SevenNet-0 (machine-learned potential) predicts that Nb4W2AgCu in No. 166 has a volume of 17 Å³ per atom.
LAK predicts that Ge2ZnO3 in No. 11 (remark: doubtful) has a mean electron effective mass of 1.73 electron masses.